Simulation summary

Crystal  System  Functional  Remark  Distance from Cr to C (the 8th nearest C among the neighbors of Cr and of its starting site) [Å]  Distance from Cr to C (the 9th nearest C among the neighbors of Cr and of its starting site) [Å]  Distance from Cr to C (the 10th nearest C among the neighbors of Cr and of its starting site) [Å]
cubic diamond (carbon)  chromium interstitial (Cr_i), neutral  PBEsol  its small supercell probably lowers the symmetry; from a small supercell, whose images affect the defect strongly  1.97  1.97  1.99